Formula & System & Functional & Remark & ¹¹⁵In quadrupolar coupling constant C_Q [MHz] & Asymmetry parameter η of the electric field gradient tensor \\
\hline
InGaZnO$_4$ in a low-density amorphous state at 5.24 g/cm³ & In atom (neighbours O at 2.06, 2.07, 2.09 and 2.36 Å; H at 1.78 Å; nearest metal Zn at 2.97 Å; 1.78 Å from the defect) at an O vacancy holding two H (charge 0; as two H on metals; the missing O was bonded to 2 In and 2 Zn; nearest metals In at 1.9 Å, In at 2.2 Å, Zn at 2.3 Å, Zn at 2.3 Å and Ga at 3.4 Å) & HSE06 on r2SCAN geometries & such values missed their lab check, which had only other elements; a learned potential made the glass & -255 & 0.31 \\